1. ZnGeN$_{2}$ [#160], (11$\bar{2}$0) face, 9.6 Å thick film: PBEsol ionization energy 5.4 eV
2. Mo$_{2}$SSe$_{2}$Te [#8], 2D slab, 1 monolayer: rVV10 (remark: doubtful) ionization energy 5.1 eV
3. SrScAgSeTe2 [Cmcm], (010) surface, 14.1 Å film: HSE06 ionization energy 3.5 eV
4. scandium selenide (Sc$_{2}$Se$_{3}$) [#11], (010) face, 9.5 Å thick film: HSE03 ionization energy 6.1 eV